Simulation summary

## NbTaK2O6 (Fm-3m)
PBE results
remark: doubtful: the cell and its end members may not have kept one structure
KTaO3–KNbO3 mixing energy (Pm-3m endmembers as reference): 0.444 meV per atom